Simulation summary

Calculations on a full inhibitor layer of butanethiol (bound by BuSH → C4H9S* + ½ H2) on clean copper (100) surface (1.01 nm² periodic slab, molecular surface concentration 5.9 nm⁻²) with r²SCAN+rVV10 yield a mean S-Cu bond length to the surface of 2.34 Å, a Bader charge of the largest adsorbed moiety of a molecule, averaged over the molecules of -0.44 e and an inhibitor-induced change in the dipole moment of the cell, relative to the uninhibited surface, positive if its positive end points away from the surface of 1.08 e Å.